DFT results

Crystal, Space group, Theory, Shear modulus [GPa], Young's modulus [GPa], expt.
tetragonal Cd2 P4 Si1 Sn1, "I4̄, tetragonal", r2SCAN, 36, 93, -
tetragonal Be1 Se2 Zn1, "I4̄2d, tetragonal", r²SCAN+rVV10, 41, 105, -
tetragonal MgF₂, -, r2SCAN, 55, 141, "shear modulus 53.9 GPa, Young's modulus 138.5 GPa (tetragonal)"
orthorhombic Ba3 S5 Sn1, "Pnma, orthorhombic", r2SCAN, 14, 38, -
monoclinic As3 Fe1, "P2₁/c, monoclinic", r2SCAN, 47, 116, -
TiNb2Co2NiSi3, P3m1, r2SCAN, 113, 284, -
hexagonal Ba2 Cu3 Si1, "P6/mmm, hexagonal", r2SCAN, 16, 44, -
Hf5Sn3, P63/mcm, r2SCAN, 53, 139, -
monoclinic Lu₄Al₂O₉, -, r2SCAN, 76, 195, -
rhombohedral In11 O26 Rb12 Sc3, "R3, rhombohedral", r2SCAN, 49, 126, -
triclinic Cd3 Na14 O20 Sb4, "P1, triclinic", r2SCAN, 42, 108, -
YBiAsI3, P3, r²SCAN+rVV10, 6, 15, -